Simulation summary

DD-RSH-CAM with spin-orbit coupling predicts that monoclinic LiSrCaMg2AlN4 in No. 11 has a computed difference between the lowest direct and fundamental band gaps (E_dir − E_g) in DD-RSH-CAM of 0.00 eV.

DD-RSH-CAM with spin-orbit coupling gives monoclinic HgZn2Si3As6 in No. 5 a computed difference between the lowest direct and fundamental band gaps (E_dir − E_g) in DD-RSH-CAM of 0.00 eV.

DD-RSH-CAM with spin-orbit coupling predicts that Sr2Mg3Se5 in C2/m has a computed difference between the lowest direct and fundamental band gaps (E_dir − E_g) in DD-RSH-CAM of 0.00 eV.

DD-RSH-CAM with spin-orbit coupling predicts that trigonal ScGeSe3 in No. 162 has a computed difference between the lowest direct and fundamental band gaps (E_dir − E_g) in DD-RSH-CAM of 0.02 eV.

DD-RSH-CAM with spin-orbit coupling gives Ba3SbBO3 in P63/mmc a computed difference between the lowest direct and fundamental band gaps (E_dir − E_g) in DD-RSH-CAM of 0.06 eV.

DD-RSH-CAM with spin-orbit coupling predicts that tetragonal LaAgOS (lanthanum silver oxysulfide) in No. 129 has a computed difference between the lowest direct and fundamental band gaps (E_dir − E_g) in DD-RSH-CAM of 0.00 eV.

DD-RSH-CAM with spin-orbit coupling predicts that cubic SnS (tin monosulfide) in No. 198 has a computed difference between the lowest direct and fundamental band gaps (E_dir − E_g) in DD-RSH-CAM of 0.06 eV.

DD-RSH-CAM with spin-orbit coupling predicts that triclinic NaAgP6O16 in No. 1 has a computed difference between the lowest direct and fundamental band gaps (E_dir − E_g) in DD-RSH-CAM of 0.28 eV.

DD-RSH-CAM with spin-orbit coupling gives monoclinic Zn2Sn2SbP3 in No. 5 a computed difference between the lowest direct and fundamental band gaps (E_dir − E_g) in DD-RSH-CAM of 0.00 eV.

DD-RSH-CAM with spin-orbit coupling predicts that triclinic (AsH3)(H2S)7(As4S4)4 in No. 1 has a computed difference between the lowest direct and fundamental band gaps (E_dir − E_g) in DD-RSH-CAM of 0.00 eV.

DD-RSH-CAM with spin-orbit coupling gives tetragonal CuAlTe2 (copper aluminum ditelluride) in No. 115 a computed difference between the lowest direct and fundamental band gaps (E_dir − E_g) in DD-RSH-CAM of 0.02 eV.

DD-RSH-CAM with spin-orbit coupling gives tetragonal ZnSnP2 (zinc tin phosphide) in No. 115 a computed difference between the lowest direct and fundamental band gaps (E_dir − E_g) in DD-RSH-CAM of 0.03 eV.